Calculated properties

AgCuAl2Te4 (space group I-4, tetragonal), (100)-plane biaxial strain: +3% by DFT (PBEsol) -> lowest q = 0 optical phonon frequency ν_opt (minus sign if imaginary) 45.67 1/cm
CsCl-type NiMn, +4.5% strain applied along the [001] axis by HSE06 hybrid DFT -> density of states within about 0.2 eV of the Fermi energy 0.128 states/eV per atom, spin polarisation of the electronic states near the Fermi level 99.88 %, maximum site-projected spin moment 4.088 Bohr magnetons, E_strained − E_unstrained 9.594 meV per atom, σ (uniaxial, tension positive) 5.755 GPa
TaPd (space group P4/nmm, tetragonal), -1.6% strain applied along the [100] axis by DFT (PBEsol) -> mean atomic volume 16 Å³ per atom
In2Ge2O7 (space group C2/m, monoclinic), at the lattice parameters of Y2Ge2O7 by AM05 -> theoretical E_g (direct) 1.328 eV; vs experimental value: unstrained In2Ge2O7 (C2/m): band gap = 4.43 eV
NbMoS2Se2 (space group P-6m2) by rSCAN (remark: doubtful: it includes the strain energy of another functional's geometry) -> formation energy from the elements -1.0 eV/atom
WHfS3Se (space group P3m1, trigonal) by rVV10 -> density of states within about 0.2 eV of the Fermi energy 0.277 states/eV per atom, Voigt–Reuss–Hill shear modulus 29.93 GPa, E_VRH 72.87 GPa, elastic stiffness constant C11 138.8 GPa, elastic stiffness constant C12 22.68 GPa, elastic stiffness constant C13 14.17 GPa
K5AuI4 (space group I4/mmm, tetragonal) by DFT (PBEsol) -> bulk elastic modulus 12 GPa
Mg2LaHgP3 (space group P6_3/mmc, hexagonal), +1.2% strain applied along the [11-20] axis by DFT (PBEsol) -> mean atomic volume 24 Å³ per atom
MnFe2Al3 (space group Cmmm) by HSE06 hybrid DFT -> formation energy from the elements -0.2 eV/atom
HgSe (space group Pnma, orthorhombic), (100)-plane biaxial strain: -0.75% by rVV10 -> E_strained − E_unstrained 0.555 meV per atom, average of the two in-plane principal stresses (tension taken as positive) -0.405 GPa
wurtzite CdS (space group P6_3mc, hexagonal), uniaxial strain ∥ [1-100]: -2.25%, transverse dimensions constant by HISS+SOC -> theoretical E_g (direct) 2.689 eV, E_strained − E_unstrained 3.730 meV per atom, σ (uniaxial, tension positive) -2.111 GPa; vs experimental value: unstrained CdS (wurtzite, P63mc): band gap = 2.5 eV (bulk)
RbCeS2 (space group R-3m, rhombohedral) by SOGGA11 -> net spin moment 0.2 μB per atom
Cu3Al5 (space group Amm2, orthorhombic) by DFT (PBEsol) -> density of states within about 0.2 eV of the Fermi energy 0.324 states/eV per atom
NaLi2ScP2 (space group P-3m1, trigonal) by HSEsol -> mean atomic volume 16 Å³ per atom
IBr (space group P2_1/c, monoclinic), P = 1 GPa by r²SCAN+D3(BJ) (remark: doubtful: it relaxed to a cell whose proportions differ from the given one's by over 8%; without LO-TO splitting) -> ω_max(Γ) 226 1/cm
LiFe2Si (space group Fm-3m, cubic) by HISS -> density of states within about 0.2 eV of the Fermi energy 0.349 states/eV per atom, spin polarisation of the electronic states near the Fermi level -55.89 %, maximum site-projected spin moment 3.302 Bohr magnetons
GeSi3 (space group P-4m2), -0.75% biaxial strain in the (001) plane by DFT (PBEsol) (remark: doubtful: two programs disagree under PBEsol) -> Tr(κ_L)/3 at room temperature 73.02 W/mK, c-axis lattice thermal conductivity at room temperature 67.73 W/mK, directionally averaged lattice thermal conductivity at room temperature without isotope scattering 80.47 W/mK; vs experimental value: Si0.75Ge0.25 (alloy, amorphous): thermal conductivity = 0.76 W/(m K) (298 K, cross-plane, sputtered film), thermal conductivity = 0.76 W/(m K) (film, differential 3-omega)
KMg2GaO4 (space group I-42m, tetragonal) by DFT (PBEsol) (remark: without LO-TO splitting) -> ω_max(Γ) 618 1/cm
SrCaAuP (space group F-43m, cubic) by r2SCAN meta-GGA -> electron effective mass m* 0.17 mₑ
Mg3Hf3NiPd5 (space group Cmm2, orthorhombic) by r2SCAN meta-GGA -> mean atomic volume 17 Å³ per atom
Y3As2Bi (space group P-3m1, trigonal) by PET-OMat-S (machine-learned potential) -> Voigt–Reuss–Hill shear modulus 37.34 GPa, E_VRH 94.05 GPa, elastic stiffness constant C11 108.4 GPa, elastic stiffness constant C12 36.01 GPa, elastic stiffness constant C13 48.07 GPa, elastic stiffness constant C33 105.2 GPa
Cs2AgCuTe2 (space group Amm2) by MACE-MPA-0 (machine-learned potential) -> frequency of the highest optical mode at Γ in the computed cell 170.3 1/cm
ScNiGe (space group P-62m, hexagonal) by HSE06 hybrid DFT -> density of states within about 0.2 eV of the Fermi energy 0.441 states/eV per atom
Pt2SSe (space group P-4m2) by r²SCANh -> theoretical bandgap energy 1.2 eV